{"formula": "non-crystalline In–Ga–Zn oxide with [In]:[Ga]:[Zn] = 2:1:1", "case": "O atom (bonded to 3 In and 1 Ga; 3.06 Å from the defect) at interstitial H (charge -1; as H on metal; nearest metals In at 1.7 Å, In at 2.1 Å, Zn at 2.5 Å, In at 3.2 Å and In at 3.4 Å)", "xc": "r2SCAN meta-GGA", "remark": "not checked against measurements; a learned potential made the glass; usually not the lowest form at this charge; includes a lasting rearrangement of the glass; without the cell's charged background, about 0.2 eV higher per unit of positive charge; with the core hole its sign may differ", "initial-state O 1s core-level binding energy shift relative to the O average in the defect-free film [eV]": 0.19, "O 1s binding energy shift in the initial-state approximation, relative to the same atom without the defect [eV]": -0.04}
{"formula": "amorphous Ga2O3 with one O atom replaced by N", "case": "O site, originally CN = 3 with r(O–Ga) = 1.81, 1.89, 1.90 Å", "xc": "HSE06 (relaxed in HSE06)", "remark": "a learned potential made the glass; not checked against measurements, and a related check on crystals missed; one site in one model", "energy change on filling the oxygen vacancy from ½N2 (charge 0 before and -1 after, Fermi level at the conduction band edge, negative if favourable) [eV]": -0.29, "energy change on filling the oxygen vacancy from ½N2 (charge +2 before and -1 after, Fermi level at the conduction band edge, negative if favourable) [eV]": -3.38}
{"formula": "amorphous In-Ga-Zn oxide (In:Ga:Zn = 2:2:1)", "case": "O atom (bonded to 2 In and 1 Ga at 1.86 to 2.27 Å), defect-free, quenched sample 6", "xc": "r2SCAN with semicore states", "remark": "such values missed their lab check; a learned potential made the glass", "¹⁷O C_Q [MHz]": 5.06}
{"formula": "amorphous ternary oxide containing indium and gallium in a mole ratio of 3 to 1", "case": "In atom (neighbours O at 2.11, 2.11, 2.17, 2.17 and 2.24 Å; nearest metal In at 3.09 Å; 2.2 Å from the defect) at an O vacancy (charge +1; the missing O was bonded to 4 In; nearest metals In at 2.0 Å, In at 2.2 Å, In at 2.3 Å, In at 3.0 Å and Ga at 3.2 Å)", "xc": "LAK on r2SCAN geometries", "remark": "not checked against measurements; a learned potential made the glass; it may ionize in a larger cell; the isotropic part lacks core polarization; this form is never the stable one in HSE06", "Fermi contact term for ¹¹⁵In [MHz]": 332, "weakest principal hyperfine coupling to the indium-115 nucleus [MHz]": 316, "¹¹⁵In hyperfine interaction along the principal axis of second-strongest coupling [MHz]": 317, "principal value of A(¹¹⁵In) with the largest magnitude [MHz]": 361}
{"formula": "non-crystalline SiO2 with 4.1 surface OH groups per square nanometer", "case": "(cyclopentadienyl)trimethoxohafnium adsorbed on a full inhibitor layer of (dimethylamino)trimethylsilane (bound by SiMe3(NMe2) + H* → SiC3H9* + C2H7N; 2.8 per nm²), surface cell area 1.45 nm²", "xc": "transition-state theory on r2SCAN+rVV10", "remark": "not checked against measurements; one patch of a glass that a learned potential made; the slab has a lower form; with estimated vibrations", "Arrhenius E_des for intact molecular desorption at 250 °C [eV]": 0.63, "log10 of the pre-exponential factor for molecular desorption in s⁻¹ at 250 °C": 18.3, "log10 of the molecular desorption rate constant in s⁻¹ at 150 °C": 10.8, "log10 of the molecular desorption rate constant in s⁻¹ at 250 °C": 12.3}
{"formula": "freestanding (010)-oriented nonpolar Pbcn Hf0.5Zr0.5O2 thin film with a thickness of 6 cation layers", "case": "1 H2O adsorbed on each side of the slab per 26 Å² cell, Hf and Zr on alternating planes, indexed to a 4.9 × 5.7 × 5.2 Å bulk cell", "xc": "PBEsol on r2SCAN+rVV10 geometries", "remark": "not checked against measurements; it may have no barrier to the lower form; sensitive to the arrangement of H; only metastable", "vacuum-level difference ΔE_vac between the two sides (absolute value) [eV]": 0.39}
{"formula": "yttrium–molybdenum neutral-atom pair in isolation", "case": "most stable electronic state found, E = 0 for the dissociated atoms", "xc": "scalar-relativistic MP2", "remark": "not checked against measurements", "two-body interaction energy at 0.3 Å separation [eV]": 9996.0, "two-body interaction energy at 0.45 Å separation [eV]": 3394.8, "two-body interaction energy at 0.5 Å separation [eV]": 2424.4, "two-body interaction energy at 0.6 Å separation [eV]": 1342.1, "two-body interaction energy at 0.7 Å separation [eV]": 806.0, "two-body interaction energy at 0.8 Å separation [eV]": 500.0}
{"formula": "antipolar orthorhombic (Pbca) HfO2 with Si on 6.25% of cation sites and uncompensated O vacancies on 3.12% of O sites", "case": "zero stress, one Hf30Si2O62 special quasirandom structure (SQS)", "xc": "DFT-LDA", "remark": "not checked against measurements", "energy relative to the polar orthorhombic Pca2_1 phase [meV per formula unit]": 6.1}
{"formula": "Ge_Ga with added H near the a-Al2O3/a-InGaZnO4 interface", "case": "depth in a-InGaZnO4 = 2.2 Å, relative to interface 1", "xc": "HSE06 hybrid DFT", "remark": "one site in one model; not checked against measurements", "ΔE of the passivation reaction with H2 molecules as reference, EF = midgap of a-InGaZnO4 (ΔE < 0 exothermic) [eV]": -2.07}
{"formula": "isolated slab with 6 metal-atom layers built from bulk P21/c ZrO2 in the (001) orientation", "case": "with 1 × (3 O → 2 N) substitution on each surface per 27 Å² cell", "xc": "r2SCAN+rVV10", "remark": "not checked against measurements", "effective coordination number (ECoN) of cation layer 1, counted from the surface (average of the two surfaces)": 4.9, "effective coordination number (ECoN) of cation layer 2, counted from the surface (average of the two surfaces)": 5.9, "effective coordination number (ECoN) of cation layer 3, counted from the surface (average of the two surfaces)": 6.8}
{"formula": "cleavage of the Ge–Si bond by HF in water for the GeH2(OH)-SiH3 cluster model of SiGe", "case": "1 M etchant, +3 explicit H2O, direct reaction, no adduct formed", "xc": "r2SCAN-D4/SMD//B3LYP-D4", "remark": "this method missed its lab check; ωB97M-V's barriers for Ge and SiGe are far above those from measured etch rates", "maximum Gibbs energy rise from the reactants or any minimum to a later transition state at 25 °C [kJ/mol]": 141.4, "log10(k_Eyring/s⁻¹) per bond at 25 °C with 1 mol/L etchant": -12.0}
{"formula": "HBr-adsorbed hydroxylated bixbyite In2O3 (111) surface, 3.4 bridging OH groups/nm²", "case": "molecular adsorption, coverage 0.56 nm⁻²", "xc": "ωB97M-V//r2SCAN+rVV10", "remark": "not checked against measurements; at best metastable, as a reacted form is lower in r2SCAN+rVV10", "adsorption energy (negative if bound) [eV]": -0.35}
{"formula": "wurtzite-structure Al0.67Sc0.33N with 8.33% of its cation sites occupied by La", "case": "(0001) film, equibiaxial strain 0%, one SQS realization (Al28Sc16La4N48), single polarization domain", "xc": "r2SCAN meta-GGA", "remark": "the same calculation in r2SCAN+rVV10 missed its lab check", "effective thin-film piezoelectric coefficient d33,f (substrate-clamped, along the surface normal) [pm/V]": 10.92}
{"formula": "Al(C2H5)Br* on Al-terminated Al3Ti(110)", "xc": "RPBE//rev-vdW-DF2", "remark": "the same calculation in rev-vdW-DF2 missed its lab check", "formation energy relative to Al(s), HBr(g), CH4(g) and H2(g) [eV]": -0.16}
{"formula": "gas-phase reaction HfCl3(NEt2) → HfHCl3 + EtN=CHMe", "xc": "PBE0-D3(BJ)", "remark": "not checked against measurements", "ΔrH(298 K) [kJ/mol]": 218.5, "entropy change of the reaction at 298 K and 1 bar [J/(mol K)]": 177}
{"formula": "layered hexagonal (held flat) AlN with Ca on 12.5% of the cation sites and Ge on 12.5% of the cation sites", "case": "stress-free, one quasi-random Al36Ca6Ge6N48 cell", "xc": "r2SCAN+rVV10", "mean Bader net atomic charge on aluminum [e]": 2.51, "mean Bader net atomic charge on germanium [e]": 2.09, "mean Bader net atomic charge on calcium [e]": 1.40, "mean Bader net atomic charge on nitrogen [e]": -2.32}
{"formula": "N on O's site in amorphous In-Ga-Zn oxide (In:Ga:Zn = 2:1:3)", "case": "at an O site originally bonded to In at 2.19 Å, In at 2.22 Å, In at 2.23 Å, In at 2.25 Å", "xc": "HSE06 hybrid DFT", "remark": "a learned potential made the glass; not checked against measurements, and a related check on crystals missed; one site in one model", "(+1/-1) CTL above the VBM [eV]": 1.65}
{"formula": "Cu", "sg": "Fm-3m", "case": "Ta on Cu's site at the top of the slip by 1/6[11-2] on (111)", "xc": "PBEsol on r2SCAN geometries", "remark": "not checked against measurements", "ΔE_seg (site adjacent to the fault plane, nearest position, negative = segregation favored) [eV]": -0.056}
{"formula": "interstitial O in a Ti3AlC(001)/m-HfO2(001)/Ti3AlC(001) stack", "case": "2.1 Å from the outermost electrode layer at interface 2, areal density 7.5×10¹³ cm⁻²", "xc": "DFT (PBEsol)", "remark": "one site in one model; includes a wider rearrangement of the stack; not checked against measurements", "defect formation energy at the electrode Fermi level, referenced to O2 molecules [eV]": -5.36}
{"formula": "ZrO2 (polar orthorhombic Pca2₁) doped with Be on 9.38% of the cation sublattice and charge-balanced by vacancies on 4.69% of O sites", "case": "zero stress, one Zr29Be3O61 special quasirandom structure (SQS)", "xc": "DFT-LDA", "remark": "not checked against measurements; the polar phase is strongly distorted; a more distorted form of the stress-free polar phase is lower", "ε∞ (mean)": 5.19}
{"formula": "Nb3Al2C", "sg": "P4132, no. 213", "case": "crystal structure from r2SCAN", "xc": "DFT (PBEsol)", "ρ₀λ product (constant mean free path approximation) [×10⁻¹⁶ Ω m²]": 36.6}
{"formula": "tungsten disilicide", "sg": "I4/mmm, no. 139", "case": "N atoms randomly occupying interstitial sites, concentration of 3.2 per 100 host sites", "xc": "r2SCAN on PBEsol geometries", "density of states at the Fermi level [states/(eV atom)]": 0.12}
{"formula": "GeO2 on (001) germanium (model 2)", "case": "O atom (bonded to 2 Ge at 1.73 Å with an angle of 154°; 4.9 Å into the amorphous GeO2 from the interface) in a stack", "xc": "HSE06 hybrid DFT", "remark": "one small model of the interface", "ground-state intrinsic atomic orbital (IAO) charge on the oxygen atom [e]": -0.85}
{"formula": "the reaction SiI3OC(CH3)(CHC(CH3)(O))* → SiI2OC(CH3)(CHC(CH3)(O))* + I* on Si-terminated PtSi(011) (axes b < a < c)", "xc": "harmonic transition-state theory on rev-vdW-DF2", "remark": "this method missed its lab check on barriers; a lower, chelated state may have been missed; the barrier may be too low, as DFT didn't follow the whole path", "200 °C forward rate constant, log10(k/s⁻¹)": 12.3, "300 °C forward rate constant, log10(k/s⁻¹)": 12.5, "400 °C forward rate constant, log10(k/s⁻¹)": 12.5}
{"formula": "Co/Si-terminated CoSi2(110) with adsorbed CH2CN", "xc": "RPBE//rev-vdW-DF2", "remark": "the same calculation in rev-vdW-DF2 missed its lab check", "formation energy referenced to gas-phase CH4, NH3 and H2 [eV]": 3.66}
{"formula": "hexagonal lanthana", "case": "manganese on the lanthanum site (MnLa), total magnetic moment 3 μB for q = +1 and 4 μB for q = 0, metastable configuration at q = +1", "xc": "DD-r2SCAN", "remark": "one charge is never the lowest (negative U); may be a broken-symmetry spin state; the host also self-traps holes; from an extrapolated curve; such barriers missed their lab check, and real ones can be far lower", "classical hole trapping barrier from configuration-coordinate potential energy curves, defect charge 0 before capture [eV]": 0.01}
{"formula": "non-crystalline In–Ga–Zn oxide with [In]:[Ga]:[Zn] = 3:2:1", "case": "O vacancy holding one H (charge 0; as H on metal; the missing O was bonded to 1 In, 2 Ga and 1 Zn; nearest metals In at 1.8 Å, Ga at 2.0 Å, Zn at 2.2 Å, Ga at 2.5 Å and Ga at 3.5 Å)", "xc": "HSE06 hybrid DFT", "remark": "not checked against measurements; a learned potential made the glass; it may ionize in a larger cell", "ΔE vs. the mean of the q+1 and q−1 charge states (state q never stable if ΔE > 0) [eV]": 0.89}
{"formula": "HCOO on the methylcyclopentadienyl-modified Ir(111) slab (initial MeCp surface density 1.9 per nm²)", "case": "supercell area of 1.61 nm²", "xc": "r2SCAN+rVV10//rev-vdW-DF2", "remark": "the same calculation in rev-vdW-DF2 missed its lab check on clean surfaces", "formation energy referenced to gas-phase H2O, CH4 and H2 [eV]": 1.18}
{"formula": "non-crystalline Al2O3 with 7.2 surface OH groups per square nanometer", "case": "full inhibitor layer of benzenethiol (bound by PhSH + OH* → C6H5S* + H2O), A = 1.11 nm², θ = 2.7 molecules nm⁻²", "xc": "rev-vdW-DF2//r2SCAN+rVV10", "remark": "r2SCAN+rVV10 missed its lab check on layers' densities and losses; one patch of a glass that a learned potential made; the full layer is unfavourable at 200 °C and 100 Pa; the slab has a lower form", "mean energy of reaction per molecule [eV]": 0.04, "adsorption reaction energy of the weakest-bound molecule in the layer (negative = exothermic) [eV]": 0.31}
{"formula": "the reaction Hacac* → acac* + H* on Ru(0001)", "case": "Hacac: acetylacetone (enol), acac: acetylacetonate", "xc": "RPBE//rev-vdW-DF2", "remark": "the reactant is unbound in this method, so this means little", "activation energy from the adsorbed reactant [eV]": 0.66}
{"formula": "gas-phase reaction Hf(OMe)4(thf) → Hf(OMe)4 + THF", "case": "thf: tetrahydrofuran", "xc": "PBE0-D3(BJ)", "remark": "not checked against measurements", "DH_298 (bond dissociation enthalpy) [kJ/mol]": 45.7, "entropy change of the reaction at 298 K and 1 bar [J/(mol K)]": 166}
{"formula": "AlMe2(OiPr) adsorbed on fluorinated monoclinic HfO2(-111), with 18.3 F per nm²", "case": "molecular adsorption, coverage 0.76 nm⁻²", "xc": "ωB97M-V//r2SCAN+rVV10", "remark": "not checked against measurements; counts from the monomer, though the vapour can be largely dimers; the surface is metastable, as it has a lower form; a bond of the surface opens", "adsorption energy (negative if bound) [eV]": -2.15}